formula & symmetry & system & functional & remark & result \\
\hline
Hf$_2$VS$_6$ & R-3 & under 2 GPa pressure & rev-vdW-DF2 & - & spin polarisation near the Fermi level 93.45 %; largest spin moment on one atom 1.017 μB \\
Co5GaC2 & Immm & +1% biaxial strain in the (001) plane & GGA-PBEsol & doubtful & spin polarisation near the Fermi level -9.73 % \\
NbMo$_2$Se$_4$Te$_2$ & P-6m2 & ε_[11-20] = +1.6%, uniaxial & r²SCAN+D3(BJ) & - & spin polarisation near the Fermi level 0.44 %; largest spin moment on one atom 0.342 μB \\
V$_5$Ru$_4$Co & P4/mmm & - & SCAN+rVV10 & - & spin polarisation near the Fermi level 65.99 %; largest spin moment on one atom 1.528 μB \\
VS2 & - & sheet & GGA-PBEsol & - & spin polarisation near the Fermi level -0.23 % \\
Rb$_2$CuNiCl$_6$ & P-3m1 & biaxially strained by +2% in the (0001) plane & MGGAC & - & spin polarisation near the Fermi level -100 %; largest spin moment on one atom 1.651 μB \\
VSnTiS$_6$ & Cm & - & rev-vdW-DF2 & - & spin polarisation near the Fermi level 36.50 %; largest spin moment on one atom 0.643 μB \\
Zn$_2$Co$_2$CuO$_5$ & Amm2 & - & r²SCAN & - & spin polarisation near the Fermi level -53.05 %; largest spin moment on one atom 1.937 μB \\
Zr$_2$Mo$_2$CrC$_5$ & R3m & ε_[0001] = -1%, uniaxial & HSE & - & spin polarisation near the Fermi level -11.59 %; largest spin moment on one atom 2.438 μB \\
LaCoZn$_3$ & Pm-3m & under 10 GPa pressure & mTASK & doubtful & spin polarisation near the Fermi level -11.58 % \\
EuCa6 & R-3 & -1.2% biaxial strain in the (0001) plane & HSE & - & spin polarisation near the Fermi level 21.72 %; largest spin moment on one atom 7.332 μB \\
MnPdNi$_4$ & F-43m & ferromagnetic alignment & HISS & doubtful & spin polarisation near the Fermi level -54.69 % \\
trigonal ReNb$_{2}$S$_{4}$Se$_{2}$ & P3m1 & - & HSE06+D3(BJ) & doubtful & spin polarisation near the Fermi level -12.20 % \\
SrCa$_2$Ni$_9$ & R-3m & - & r²SCAN & - & spin polarisation near the Fermi level -47.51 %; largest spin moment on one atom 0.428 μB \\
PdFe$_4$Co$_4$Ni & P4mm & - & GGA-PBEsol & doubtful & spin polarisation near the Fermi level -52.30 % \\
Al$_2$VCr$_2$N$_5$ & R3m & - & GGA-PBEsol & doubtful & spin polarisation near the Fermi level -8.35 %; largest spin moment on one atom 2.679 μB \\
Pd$_2$Ni$_{12}$CuAg & Cmmm & - & r²SCAN & - & spin polarisation near the Fermi level -73.65 %; largest spin moment on one atom 0.779 μB \\
RuNi$_6$Pd$_2$ & Immm & - & GAM & - & spin polarisation near the Fermi level -68.87 % \\
TmMn$_2$Sn$_2$ & I4/mmm & - & GGA-PBEsol & - & spin polarisation near the Fermi level -83.83 %; largest spin moment on one atom 2.499 μB \\
RuCo2NiIrAl5 & Amm2 & - & r²SCAN & - & spin polarisation near the Fermi level 38.08 %; largest spin moment on one atom 0.644 μB \\
Mn$_2$CoS$_2$O$_4$ & Cm & - & rVV10 & doubtful & spin polarisation near the Fermi level 82.49 % \\
Co$_7$Sn & Fm-3m & - & LDA & - & spin polarisation near the Fermi level -67.64 %; largest spin moment on one atom 1.698 μB \\
Y$_3$TiCo$_8$ & R3m & under 2.5 GPa pressure & OFR2 & doubtful & spin polarisation near the Fermi level -42.14 %; largest spin moment on one atom 1.203 μB \\
MgTi4Co5 & P4/mmm & - & r²SCAN & - & spin polarisation near the Fermi level 54.87 % \\